Computed values

## orthorhombic Mg-Y-Au compound Mg2YAu in Cmcm, #63, (110)-oriented surface, 12.1 Å slab
DFT (PBEsol) results
work function φ: 3.81 eV

## Mg3La3Pt2Pd in P-62m, (10-10) surface, 6.6 Å film
DFT (PBEsol) results
work function φ: 2.80 eV

## tetragonal Mg-Pd-Sn compound Mg2PdSn2 in I4_1/amd, #141, (001)-oriented surface, 19.6 Å slab
r2SCAN meta-GGA results
work function φ: 4.03 eV

## orthorhombic Ni-Al compound Ni4Al in Imma, #74, (001)-oriented surface, 11.9 Å slab
HSE06 hybrid DFT results
remark: doubtful
work function φ: 3.97 eV

## RuRh4Pt4 in I4/mmm, (100) surface, 8.2 Å film
r2SCAN meta-GGA results
work function φ: 4.75 eV

## tetragonal Ru-Pt-Pd compound RuPt5Pd4 in P4/mmm, #123, (110)-oriented surface, 7.7 Å slab
HSE06 hybrid DFT results
work function φ: 5.37 eV

## SrCu2As2, (100) film, about 11 Å thick (on the ordered crystal's own axes), with Ag for the outermost Cu
TASK results
work function φ: 3.51 eV

## orthorhombic Ti-Ga compound Ti3Ga in Pmmn, #59, (001)-oriented surface, 10.2 Å slab
r²SCAN+rVV10+SOC results
work function φ: 4.02 eV